At the DFT-PBEsol level, interstitial F at the tetragonal WSi$_2$(110)/Ti-terminated TiN(111) interface (0.71 nm² of interface per solute atom, surface cell ratio 4:9, relative rotation 0.2°, residual TiN strain 1.2% / 0.4%) (remark: the same calculation in r2SCAN missed its lab check; an idealized interface, with no sites tried inside the TiN; the conductor would break within itself first) shows a Rice-Wang embrittlement energy per solute atom, signed negative for embrittlers and positive for cohesion enhancers, solute ending up on the WSi$_2$ fracture surface of -2.57 eV.
At the DFT (r2SCAN) level, C at the coincidence boundary between Ru (0001) and WC-prototype TaN (0001) terminated by N (1.01 nm² of interface per solute atom, surface cell ratio 16:13, relative rotation 13.9°, residual TaN strain 2.2% / 2.2%) (remark: this method missed its lab check; an idealized interface, with no sites tried inside the TaN; the fracture surfaces are metastable) shows a Rice-Wang embrittlement energy per solute atom, signed negative for embrittlers and positive for cohesion enhancers, solute ending up on the TaN fracture surface of 0.25 eV and a shift in the work of separation per unit interface area due to segregation, for cleavage leaving the solute on TaN of 0.04 J m⁻².
According to DFT-PBEsol, C dopant in an interstitial position at the Σ5 [001](310) symmetric tilt grain boundary in NiAl of CsCl type (0.78 nm² per solute atom) (remark: not checked against measurements) has a change in ideal work of separation per segregant atom, Rice-Wang thermodynamic model, segregant at its most favourable site on either fracture surface (negative if embrittling) of -0.41 eV.
According to RPBE, phosphorus atom replacing iridium at the Σ3 [1$\bar{1}$0](111) symmetric tilt grain boundary in IrAl of CsCl type (0.62 nm² per solute atom) (remark: not checked against measurements; the fracture surfaces are metastable) has a change in ideal work of separation per segregant atom, Rice-Wang thermodynamic model, segregant at its most favourable site on either fracture surface (negative if embrittling) of -2.52 eV.
At the DFT-PBEsol level, interstitial B at the Σ3 (111)[1-10] symmetric tilt grain boundary in fluorite NiSi2 (0.88 nm² per solute atom) (remark: not checked against measurements) shows a change in ideal work of separation per segregant atom, Rice-Wang thermodynamic model, segregant at its most favourable site on either fracture surface (negative if embrittling) of 1.41 eV.
According to DFT-PBEsol, B dopant in an interstitial position at the Σ5 [001](210) symmetric tilt grain boundary in RuAl of CsCl type (1.19 nm² per solute atom) (remark: not checked against measurements) has a Rice-Wang embrittlement energy per solute atom, signed negative for embrittlers and positive for cohesion enhancers, solute not redistributed after cleavage of -0.18 eV.
According to DFT (r2SCAN), Ru segregant at the Al-terminated Mo(110)/α-Al$_2$O$_3$(0001) coincidence interface (0.77 nm² of interface per solute atom, surface cell ratio 11:4, relative rotation 7.1°, residual Al$_2$O$_3$ strain 2.4% / -3.9%) (remark: this method missed its lab check; an idealized interface, with no sites tried inside the Al2O3; the cell's two interfaces act on each other across the thin layer) has a Rice-Wang change in cleavage work per impurity atom (negative when embrittling), impurity left on the Mo side of the cleaved interface of -0.31 eV and a W$_{sep}$(segregated) − W$_{sep}$(clean), solute on the Mo free surface of -0.06 J m⁻².
At the DFT-PBEsol level, Mn segregant at the Ti-terminated Cu(111)/TiN(111) coincidence interface (0.66 nm² of interface per solute atom, surface cell ratio 4:3, relative rotation 30°, residual TiN strain -2.4% / -2.4%) (remark: the same calculation in r2SCAN missed its lab check; an idealized interface, with no sites tried inside the TiN; the conductor would break within itself first) shows a Rice-Wang embrittlement energy per solute atom, signed negative for embrittlers and positive for cohesion enhancers, solute ending up on the TiN fracture surface of 0.58 eV.
According to DFT-PBEsol, Mg at the Cu(111)/3C-SiC(111) coincidence interface with Si-terminated SiC (0.72 nm² of interface per solute atom, surface cell ratio 13:9, relative rotation 13.9°, residual SiC strain -1.4% / -1.4%) (remark: the same calculation in r2SCAN missed its lab check; an idealized interface, with no sites tried inside the SiC; the conductor would break within itself first; includes a transfer of charge that parted faces wouldn't have) has a Rice-Wang embrittlement energy per solute atom, signed negative for embrittlers and positive for cohesion enhancers, solute ending up on the SiC fracture surface of -1.29 eV.
At the DFT-PBEsol level, interstitial H at the coincidence interface of tetragonal MoSi2(110) with Ru(0001) (1 solute per 1.24 nm², 7:19 surface unit cell match, twist angle 4.2°, Ru strain 1.6% and 1.3%) (remark: the same calculation in r2SCAN missed its lab check; an idealized interface, with no sites tried inside the Ru; the conductor would break within itself first) shows a Rice-Wang embrittlement energy per solute atom, signed negative for embrittlers and positive for cohesion enhancers, solute ending up on the MoSi$_2$ fracture surface of -0.44 eV.
According to DFT-PBEsol, fcc Ir Σ9 (114)[1$\bar{1}$0] symmetrical tilt grain boundary with F impurity (1.25 nm² per solute atom) (remark: only its sign in r2SCAN was checked against measurements; the parted cell's thin grains changed as it relaxed) has a Rice-Wang embrittlement energy per solute atom, signed negative for embrittlers and positive for cohesion enhancers, solute not redistributed after cleavage of -1.25 eV.
According to DFT (r2SCAN), Zn at the Σ5 (001) twist grain boundary in bcc Mo (one solute atom per 0.99 nm²) (remark: only its sign was checked against measurements) has a change in ideal work of separation per segregant atom, Rice-Wang thermodynamic model, segregant at its most favourable site on either fracture surface (negative if embrittling) of -1.13 eV and a Δ(2γ_int), solute at its most stable site on either fracture surface of -0.18 J m⁻².